Computed values

[SevenNet-l3i5 (machine-learned potential)] baddeleyite (ZrO2), (001)-oriented surface, film 7.8 angstroms in thickness: surface energy = 1.12 J/m2; vs experiment: ZrO2 (monoclinic, P21/c): mean surface energy = 1.9 J/m² (surface enthalpy, derived from experimental data)
[MACE-MPA-0 (machine-learned potential)] NaLaOSe (R3m), (11-20) surface, 12.0 Å film: surface energy = 0.46 J/m2
[MACE-MPA-0 (machine-learned potential)] rhombohedral In2GaAl2As5 (11-20) (R3m, rhombohedral), film 6.2 angstroms in thickness: surface energy = 0.52 J/m2
[SevenNet-l3i5 (machine-learned potential)] trigonal Rb2SnF6 (10-10) (P-3m1, trigonal), film 10.7 angstroms in thickness: surface energy = 0.18 J/m2
[rVV10] rock-salt ZrC (001), film 18.7 angstroms in thickness (remark: doubtful: it includes the strain energy of another functional's geometry): surface energy = 1.78 J/m2; vs experiment: ZrC (Fm-3m): mean surface energy = 0.9 J/m²
[vdW-DF-C09] orthorhombic VWN2 (100) (Imm2, orthorhombic), film 9.8 angstroms in thickness (remark: doubtful: it includes the strain energy of another functional's geometry): surface energy = 3.31 J/m2
[MACE-MPA-0 (machine-learned potential)] tetragonal LaOBiTe2 (110) (P4/nmm, tetragonal), film 6.4 angstroms in thickness: surface energy = 0.51 J/m2
[PET-OMat-S (machine-learned potential)] tetragonal RbAu4In2 (101) (I4/mcm, tetragonal), film 9.1 angstroms in thickness: surface energy = 0.40 J/m2